Simulation summary

formula; system; theory; remark; result
wurtzite Ga0.75Sc0.25N with O on 12.5% of the anion sites and compensating vacancies on 4.17% of the cation sites; stress-free, one quasi-random Ga34Sc12N42O6 cell, uniform polarization reversal through the layered hexagonal structure; HSE06 on r2SCAN+rVV10 geometries; not checked against measurements; ferroelectric switching energy barrier 248.3 meV per formula unit
Pca2_1 ZrO₂:Ce (12.5% of cation sites) with the dopants placed in successive adjacent cation planes perpendicular to the polar phase's c axis; polar–spacer layer exchange pathway, uniform ferroelectric switching in a Zr₂₈Ce₄O₆₄ supercell at zero stress; r²SCAN; not checked against measurements; "ferroelectric switching energy barrier 17.6 meV per formula unit; relative energy of the reversed state (initial state = 0, dopants not redistributed) 0.0 meV per formula unit; ½ΔP on switching, c-axis component 44.7 μC cm⁻²"
polar orthorhombic (Pca21) Hf0.5Zr0.5O2 with Si on 3.12% of the cation sites and uncompensated vacancies on 1.56% of the O sites; stress-free, one quasi-random Zr16Hf15SiO63 cell, uniform polarization reversal with oxygen crossing the cation planes, through Pbcm; HSE06 on r2SCAN+rVV10 geometries; not checked against measurements; ferroelectric switching energy barrier 181.8 meV per formula unit
wurtzite-type Al₀.₈₃Sc₀.₁₇N with lutetium substituted on 8.33% of the cation sites; fully relaxed, one Al₃₆Sc₈Lu₄N₄₈ SQS, lowest unconstrained polarization switching pathway found for 48 f.u.; r2SCAN+rVV10; not checked against measurements; ferroelectric switching energy barrier 66.5 meV per formula unit
polar orthorhombic (Pca21) HfO₂ with La on 12.5% of the cation sites and compensating vacancies on 3.12% of the O sites; fully relaxed, one Hf₂₈La₄O₆₂ SQS, lowest unconstrained polarization switching pathway found for 32 f.u.; GGA-PBEsol; not checked against measurements; ferroelectric switching energy barrier 84.5 meV per formula unit
hexagonal wurtzite GaN containing scandium on 33.3% of cation sites, arranged as whole columns along [0001]; mechanically free, Ga₃₂Sc₁₆N₄₈ cell, homogeneous polarity inversion along the layered hexagonal pathway; HSE06 on r2SCAN+rVV10 geometries; not checked against measurements; ferroelectric switching energy barrier 220.5 meV per formula unit
polar orthorhombic (Pca21) ZrO₂ with Y on 6.25% of the cation sites and compensating vacancies on 1.56% of the O sites; (001) epitaxial film, 0% biaxial strain, alloy modeled by one Zr₃₀Y₂O₆₃ SQS, polarization reversal of 32 formula units along the lowest path found without constraints; DFT-LDA; not checked against measurements; ferroelectric switching energy barrier 23.7 meV per formula unit
wurtzite-type Al₀.₈₃Sc₀.₁₇N with gadolinium substituted on 2.08% of the cation sites; fully relaxed, one Al₃₉Sc₈GdN₄₈ SQS, lowest unconstrained polarization switching pathway found for 48 f.u.; DFT-LDA; not checked against measurements; ferroelectric switching energy barrier 76.2 meV per formula unit
wurtzite ZnO with Ca on 25% of the cation sites; stress-free, one quasi-random Zn36Ca12O48 cell, lowest unconstrained path found for polarization reversal in 48 formula units; HSE06 on r2SCAN+rVV10 geometries; not checked against measurements; ferroelectric switching energy barrier 41.1 meV per formula unit
polar orthorhombic (Pca21) ZrO2 with Y on 6.25% of the cation sites, Ti on 3.12% of the cation sites and compensating vacancies on 1.56% of the O sites; stress-free, one quasi-random Zr29Y2TiO63 cell, uniform polarization reversal with the polar and spacer layers swapping roles; DFT-LDA; not checked against measurements; "ferroelectric switching energy barrier 19.1 meV per formula unit; relative energy of the reversed state (initial state = 0, dopants not redistributed) 10.1 meV per formula unit; ½ΔP on switching, c-axis component 49.7 μC cm⁻²"
wurtzite-type Al₀.₆₇Sc₀.₃₃N with lutetium substituted on 4.17% of the cation sites; fully relaxed, one Al₃₀Sc₁₆Lu₂N₄₈ SQS, uniform switching through the layered hexagonal (P6_3/mmc) structure; DFT-LDA; not checked against measurements; "ferroelectric switching energy barrier 43.9 meV per formula unit; relative energy of the reversed state (initial state = 0, dopants not redistributed) 1.3 meV per formula unit; ½ΔP on switching, c-axis component 103.2 μC cm⁻²"
Si-alloyed polar Pca2₁ Hf₀.₅Zr₀.₅O₂ with Si on 3.12% of cation sites; stress-free, one Zr₁₆Hf₁₅SiO₆₄ SQS, homogeneous ferroelectric reversal, oxygen shifting across the cation planes via the Pbcm phase; GGA-PBEsol; not checked against measurements; "ferroelectric switching energy barrier 158.1 meV per formula unit; relative energy of the reversed state (initial state = 0, dopants not redistributed) -0.1 meV per formula unit; ½ΔP on switching, c-axis component 71.3 μC cm⁻²"
wurtzite-type Ga₀.₇₅Sc₀.₂₅N with lutetium substituted on 8.33% of the cation sites; fully relaxed, one Ga₃₂Sc₁₂Lu₄N₄₈ SQS, lowest unconstrained polarization switching pathway found for 48 f.u.; DFT-LDA; not checked against measurements; ferroelectric switching energy barrier 80.9 meV per formula unit
wurtzite GaN with Lu on 16.7% of the cation sites; (0001) film at -2% biaxial strain, one quasi-random Ga40Lu8N48 cell, lowest unconstrained path found for polarization reversal in 48 formula units; r2SCAN+rVV10; not checked against measurements; ferroelectric switching energy barrier 107.1 meV per formula unit
polar orthorhombic (Pca21) Hf₀.₅Zr₀.₅O₂ with Ca on 3.12% of the cation sites and compensating vacancies on 1.56% of the O sites; (001) thin film, in-plane biaxial strain -3%, one Zr₁₆Hf₁₅CaO₆₃ quasirandom supercell, homogeneous ferroelectric switching along the polar/spacer layer-exchange path; GGA-PBEsol; not checked against measurements; "ferroelectric switching energy barrier 58.0 meV per formula unit; relative energy of the reversed state (initial state = 0, dopants not redistributed) 25.9 meV per formula unit; ½ΔP on switching, c-axis component 58.2 μC cm⁻²"
polar orthorhombic (Pca21) HfO₂ with Lu on 12.5% of the cation sites and compensating vacancies on 3.12% of the O sites; fully relaxed, one Hf₂₈Lu₄O₆₂ SQS, lowest unconstrained polarization switching pathway found for 32 f.u.; r2SCAN+rVV10; not checked against measurements; ferroelectric switching energy barrier 33.6 meV per formula unit
wurtzite AlN with In on 16.7% of the cation sites; (0001) film at +3% biaxial strain, one quasi-random Al40In8N48 cell, lowest unconstrained path found for polarization reversal in 48 formula units; GGA-PBEsol; not checked against measurements; ferroelectric switching energy barrier 77.0 meV per formula unit
wurtzite-type AlN with boron substituted on 16.7% of the cation sites; fully relaxed, one Al₄₀B₈N₄₈ SQS, lowest unconstrained polarization switching pathway found for 48 f.u.; r2SCAN+rVV10; not checked against measurements; ferroelectric switching energy barrier 81.3 meV per formula unit
polar o-phase (Pca21) Hf₀.₅Zr₀.₅O₂ containing uncompensated O vacancies at a site concentration of 3.12%; 0 GPa, one Hf₁₆Zr₁₆O₆₂ quasirandom supercell, spatially uniform +P to −P switching, tetragonal pathway; HSE06 on r2SCAN+rVV10 geometries; not checked against measurements; ferroelectric switching energy barrier 60.2 meV per formula unit
polar orthorhombic (Pca21) Hf0.5Zr0.5O2 with La on 6.25% of the cation sites and compensating vacancies on 1.56% of the O sites; (001) film at -3% biaxial strain, one quasi-random Hf15Zr15La2O63 cell, uniform polarization reversal through the tetragonal structure; GGA-PBEsol; "not checked against measurements; the tetragonal structure is distorted"; "ferroelectric switching energy barrier 55.9 meV per formula unit; relative energy of the reversed state (initial state = 0, dopants not redistributed) 45.7 meV per formula unit; ½ΔP on switching, c-axis component 50.5 μC cm⁻²"
polar orthorhombic (Pca21) Hf0.5Zr0.5O2 with Y on 6.25% of the cation sites and compensating vacancies on 1.56% of the O sites; (001) film at +2% biaxial strain, one quasi-random Hf15Zr15Y2O63 cell, uniform polarization reversal with oxygen crossing the cation planes, through Pbcm; r2SCAN+rVV10; not checked against measurements; "ferroelectric switching energy barrier 152.4 meV per formula unit; relative energy of the reversed state (initial state = 0, dopants not redistributed) 4.5 meV per formula unit; ½ΔP on switching, c-axis component 69.1 μC cm⁻²"
polar orthorhombic (Pca21) Hf₀.₅Zr₀.₅O₂ with Sc on 6.25% of the cation sites and compensating vacancies on 1.56% of the O sites; biaxially strained (0%) (111) film, single Hf₁₅Zr₁₅Sc₂O₆₃ SQS, coherent polarization reversal, O-crossing path through Pbcm (cation planes traversed); HSE06 on r2SCAN+rVV10 geometries; not checked against measurements; ferroelectric switching energy barrier 177.8 meV per formula unit
wurtzite-type AlN with scandium on 33.3% of the cation sites, filling adjoining basal planes sequentially; mechanically free, Al₃₂Sc₁₆N₄₈ cell, homogeneous polarity inversion along the layered hexagonal pathway; r2SCAN+rVV10; not checked against measurements; "ferroelectric switching energy barrier 95.7 meV per formula unit; relative energy of the reversed state (initial state = 0, dopants not redistributed) -6.6 meV per formula unit"
magnesium- and hafnium-codoped wurtzite GaN, with 8.33% and 8.33% of cation sites occupied, respectively; fully relaxed, one Ga₄₀Mg₄Hf₄N₄₈ SQS, lowest unconstrained polarization switching pathway found for 48 f.u.; HSE06 on r2SCAN+rVV10 geometries; not checked against measurements; ferroelectric switching energy barrier 93.4 meV per formula unit
wurtzite AlN with Ca on 8.33% of the cation sites and Si on 8.33% of the cation sites; (0001) film at +1% biaxial strain, one quasi-random Al40Ca4Si4N48 cell, lowest unconstrained path found for polarization reversal in 48 formula units; DFT-LDA; not checked against measurements; ferroelectric switching energy barrier 76.3 meV per formula unit
polar orthorhombic (Pca21) ZrO₂ with Sr on 3.12% of the cation sites and compensating vacancies on 1.56% of the O sites; biaxially strained (+3%) (001) film, single Zr₃₁SrO₆₃ SQS, coherent polarization reversal, O-crossing path through Pbcm (cation planes traversed); DFT-LDA; not checked against measurements; "ferroelectric switching energy barrier 125.3 meV per formula unit; relative energy of the reversed state (initial state = 0, dopants not redistributed) -0.1 meV per formula unit; ½ΔP on switching, c-axis component 67.8 μC cm⁻²"
calcium- and titanium-codoped wurtzite GaN, with 4.17% and 4.17% of cation sites occupied, respectively; fully relaxed, one Ga₄₄Ca₂Ti₂N₄₈ SQS, lowest unconstrained polarization switching pathway found for 48 f.u.; GGA-PBEsol; not checked against measurements; ferroelectric switching energy barrier 100.7 meV per formula unit
polar orthorhombic (Pca21) Hf₀.₅Zr₀.₅O₂ with Be on 3.12% of the cation sites and compensating vacancies on 1.56% of the O sites; fully relaxed, one Zr₁₆Hf₁₅BeO₆₃ SQS, lowest unconstrained polarization switching pathway found for 32 f.u.; GGA-PBEsol; not checked against measurements; ferroelectric switching energy barrier 27.9 meV per formula unit
wurtzite-type AlN with ytterbium substituted on 4.17% of the cation sites; fully relaxed, one Al₄₆Yb₂N₄₈ SQS, uniform switching through the layered hexagonal (P6_3/mmc) structure; GGA-PBEsol; not checked against measurements; "ferroelectric switching energy barrier 185.6 meV per formula unit; relative energy of the reversed state (initial state = 0, dopants not redistributed) 0.0 meV per formula unit; ½ΔP on switching, c-axis component 130.7 μC cm⁻²"
polar orthorhombic (Pca21) ZrO2 with Mg on 3.12% of the cation sites and compensating vacancies on 1.56% of the O sites; (001) film at +2% biaxial strain, one quasi-random Zr31MgO63 cell, uniform polarization reversal with the polar and spacer layers swapping roles; HSE06 on r2SCAN+rVV10 geometries; "not checked against measurements; the path passes a structure below both polar states; may be too low, as this method's own top may lie elsewhere"; ferroelectric switching energy barrier 9.0 meV per formula unit
wurtzite-type Al₀.₇₅Sc₀.₂₅N with gadolinium substituted on 4.17% of the cation sites; fully relaxed, one Al₃₄Sc₁₂Gd₂N₄₈ SQS, lowest unconstrained polarization switching pathway found for 48 f.u.; GGA-PBEsol; not checked against measurements; ferroelectric switching energy barrier 68.1 meV per formula unit
Si-alloyed polar Pca2₁ Hf₀.₅Zr₀.₅O₂ with Si on 6.25% of cation sites; (001)-oriented film at -3% epitaxial strain, biaxial, one Hf₁₅Zr₁₅Si₂O₆₄ special quasirandom structure, uniform switching through the t-phase; r²SCAN; not checked against measurements; "ferroelectric switching energy barrier 82.5 meV per formula unit; relative energy of the reversed state (initial state = 0, dopants not redistributed) 20.7 meV per formula unit; ½ΔP on switching, c-axis component 55.8 μC cm⁻²"